the gas-phase reaction [RhCl(PF3)2]2 → 2 RhCl(PF3)2 was studied in r²SCAN-D4//PBE0-D3(BJ) (remark: not checked against measurements), where its ΔH_298K of dissociation equals 237.7 kJ mol⁻¹.